Simulation summary

formula  symmetry  theory  electron effective mass m* [m_0]
Mg5CdO6  C2/m  r2SCAN  0.35
Cu4SiP8  I41/a  r2SCAN  0.44
C12H9InO6  Pmc21  r2SCAN+rVV10  5.20
Cs2ZrSb2  No. 72  r2SCAN+rVV10  2.80
LiCd2InSe4  No. 8  r2SCAN+rVV10  0.17
HgCoNpO6  No. 163  r2SCAN+U  20.00
Bi12MnO20  No. 5  r2SCAN+U  12.00
C5H10N2O8Zn  No. 2  r2SCAN+rVV10  5.30
K2PaOsO6  No. 225  r2SCAN  1.10
LiTl(BF4)2  No. 148  r2SCAN  1.10
LiPaBr4  C2/m  r2SCAN+rVV10  1.70
K2PmDySe4  No. 10  r2SCAN+rVV10  0.55
Sr2TeS  R-3m  r2SCAN+rVV10  0.39
CsHg2Br5  No. 11  r2SCAN+rVV10  0.38
Ca2Ag3RuO6  C2/m  r2SCAN  2.30
CsNH2SO3  P21/c  r2SCAN  0.50
C10H7FN2O2  No. 4  r2SCAN+rVV10  5.80
C15H17N3O  No. 2  r2SCAN+rVV10  4.80
C13H15NO  No. 2  r2SCAN+rVV10  3.40
CdIn2Br2Cl2  No. 12  r2SCAN+rVV10  0.51
Li3CuTe2  No. 72  r2SCAN  0.75
CsPO2Cl2  No. 62  r2SCAN  0.96
MoN2  No. 194  r2SCAN  1.20
AuAsSe  No. 14  r2SCAN+rVV10  0.20
K4CeY3Te8  No. 166  r2SCAN+rVV10  2.20
Ba2Sr2Bi2O  No. 139  r2SCAN+rVV10  0.21
Li2NpSn3Se6  No. 12  r2SCAN+rVV10  4.00
LiPr2AgO2Se2  P-4m2  r2SCAN  0.33
Cs2NaEuBr6  No. 225  r2SCAN+rVV10  21.00
RbLiZrBr6  P-31c  r2SCAN+rVV10  9.80
MgTi2O5  No. 63  r2SCAN  1.50
rokühnite (FeCl2·2H2O)  -  r2SCAN+U+rVV10  16.00